Calculated properties

When the barium scandium telluride BaSc$_2$Te$_4$ (No. 62) is calculated with r2SCAN+rVV10, the DOS effective mass m$_d$* of the conduction band is 0.65 m₀, the electron effective density of states (Nc) at room temperature is 1.3e+19 per cm³, the energy offset of the second conduction band from the first is 0.14 eV, the hole eff. mass is 0.45 m₀, the hole DOS mass m$_{dh}$ is 0.66 m₀ and the effective valence band density of states (300 K) is 1.3e+19 per cm³.
When NbO$_2$F (No. 74) is calculated with DFT (r2SCAN), the DOS effective mass m$_d$* of the conduction band is 1.8 m₀, the electron effective density of states (Nc) at room temperature is 6.2e+19 per cm³, the energy offset of the second conduction band from the first is 0.00 eV, the hole eff. mass is 7.3 m₀, the hole DOS mass m$_{dh}$ is 14 m₀ and the effective valence band density of states (300 K) is 1.3e+21 per cm³.